C2H7N3O2 (P-1) / HSE06+D3(BJ) / formation energy from the elements -0.2 eV per atom